Simulation summary

We ran DFT-r2SCAN on MgCu6Zn5 (P-3m1, no. 164) and found that its ΔE_f is -0.10 eV/atom.

We ran DFT-PBEsol on Y2ThRu6 (C2/c, no. 15) and found that its ΔE_f is -0.27 eV/atom.

We ran DFT-HSE06 on CuAu-ordered Ga0.5Al0.5As (P-4m2, no. 115) and found that its ΔE_f is -0.53 eV/atom.

We ran DFT-r2SCAN on InGaO3 (R3c, no. 161) and found that its ΔE_f is -1.92 eV/atom.

We ran DFT-r2SCAN on ZnGa2SnP4 (P-42m, no. 111) and found that its ΔE_f is -0.39 eV/atom.

We ran r2SCAN+U on LiCo4FeO8 (F-43m, no. 216) and found that its ΔE_f is -1.46 eV/atom.

We ran r2SCAN+rVV10 on Cs2PtTe8Se8 (P-4b2, no. 117) and found that its ΔE_f is -0.29 eV/atom.

When LaBiO2Se (I4_1/amd, no. 141) is calculated with DFT-HSE06, the ΔE_f is -2.10 eV/atom.

We ran DFT-r2SCAN on Dy3NiGe2 (Pnma, no. 62) and found that its ΔE_f is -0.90 eV/atom.

We ran DFT-PBEsol on Na3PO4 (Pmn2_1, no. 31) and found that its ΔE_f is -2.21 eV/atom. As measured, Na3PO4 (tetragonal, P-421c) has a formation enthalpy of -1917 kJ/mol (298 K).

When Re6RuOs (P-6m2) is calculated with DFT-HSE06, the ΔE_f is -0.08 eV/atom.

When Ga4Al6BiSb7As2 (P1) is calculated with r2SCANh, the ΔE_f is -0.31 eV/atom.

When BaGe2Te2Se3 (I4_1/amd, no. 141) is calculated with r2SCAN+rVV10, the ΔE_f is -0.72 eV/atom.

We ran r2SCAN+rVV10 on Hg3As2 (Ia-3, no. 206) (ISPIN = 1) and found that its ΔE_f is 0.15 eV/atom.

We ran r2SCAN+rVV10 on NaC5AsO (R3m, no. 160) and found that its ΔE_f is 0.39 eV/atom.

We ran DFT-r2SCAN on CuGaSeS (I212121) and found that its ΔE_f is -0.64 eV/atom.